{"compound": "Cs₄CuNiF₈", "space_group": "P4/mmm", "method": "PBE+U", "a [Å]": 4.322, "lattice parameter c [Å]": 14.66}
{"compound": "GeSiCSn", "space_group": "P3m1", "system": "P = 3 GPa", "method": "LDA", "density of states N(E) averaged over approximately E_F ± 0.2 eV [states/eV per atom]": 0.180}